Calculated properties

## β-BMo(001) in Cmcm, film thickness 9.2 Å
DFT-PBEsol results
surface energy γ: 3.9 J m-2